Au atom occupying an Zr site in amorphous Ni50Zr50, avg. over sites | DFT-r2SCAN (remark: this method missed its lab check; a learned potential made the glass; only 1 site gave a value; sites were chosen for an easy hop of the host's atom) | activation energy offset from zirconium self-diffusion by vacancy hopping (migration energy difference minus vacancy binding energy): 0.47 eV